When RuH2(PF3)4(ads) on O-precovered Ru(0001) with an O areal density of 7.5 × 10^14 cm⁻² (A = 1.59 nm²) is calculated with RPBE//rev-vdW-DF2 (remark: the same calculation in rev-vdW-DF2 missed its lab check on clean surfaces; an adsorbed state may be short-lived; it may split as it lands), the adsorption energy ΔE_ads (exothermic negative) is 1.65 eV.
When Al/Ru-terminated RuAl(110) with adsorbed CH3C(O)CHCCH2 is calculated with RPBE//rev-vdW-DF2 (remark: the same calculation in rev-vdW-DF2 missed its lab check), the adsorption energy ΔE_ads (exothermic negative) is -1.74 eV and the ΔE_form with CH4, H2O and H2 gases as the energy reference is 6.02 eV.
When CH3 adsorbed on Co/Si-terminated CoSi(100) precovered with 1.9 (EtCp) per nm² (1.56 nm² cell) is calculated with optB88-vdW//rev-vdW-DF2 (remark: the same calculation in rev-vdW-DF2 missed its lab check on clean surfaces), the adsorption energy ΔE_ads (exothermic negative) is -2.21 eV.
When acetylacetone (enol) adsorbed on fluorinated MgO(111), with 13.1 bridging F per nm² (1.09 intact molecules per nm²) is calculated with ωB97M-V//r2SCAN+rVV10 (remark: not checked against measurements), the adsorbate binding energy E_b (more negative = stronger binding) is -0.52 eV.
We ran r2SCAN+rVV10 on MgCp2 adsorbed on fluorinated anatase TiO2(101), with 5.2 terminal F and 5.2 bridging F per nm² (0.86 intact molecules per nm²) (remark: not checked against measurements; partly dissociated, with a bond stretched by over 18%; the gap nearly closes, so it's sensitive to the cell and method) and found that its adsorbate binding energy E_b (more negative = stronger binding) is -1.34 eV.
When adsorbed H2O2 on Rh(111) with preadsorbed CH2CHCH2 at 3.0 per nm² (A = 1.01 nm²) is calculated with rev-vdW-DF2 (remark: this method missed its lab check on clean surfaces), the adsorption energy ΔE_ads (exothermic negative) is -0.60 eV.
When MoHCp(CO)3 adsorbed on Mo(110) precovered with 11.4 H per nm² (A = 1.75 nm²) is calculated with r2SCAN+rVV10//rev-vdW-DF2 (remark: the same calculation in rev-vdW-DF2 missed its lab check on clean surfaces; it may split as it lands), the adsorption energy ΔE_ads (exothermic negative) is -5.09 eV.
We ran rev-vdW-DF2 on H2 adsorbed on the (211) face of iridium with an existing adlayer of 2.2 EtCp/nm² (A = 1.82 nm²) (remark: this method missed its lab check on clean surfaces) and found that its adsorption energy ΔE_ads (exothermic negative) is -0.07 eV.